DFT results

With GGA-PBEsol, we obtain for TaZr₃C₄ (space group No. 221) a λ_ep of 0.426 and an average distance an electron travels between collisions at 300 K of 8.606 nm.